Within r2SCAN, Zr3TiTa4Ge4 in Amm2 is found to have a mean distance from Zr to its 5 nearest neighbours of 2.789 Å. ZrTaSi$_{2}$C$_{4}$ in No. 1 was studied in r2SCAN, where its mean distance from Zr to its 5 nearest neighbours equals 2.268 Å.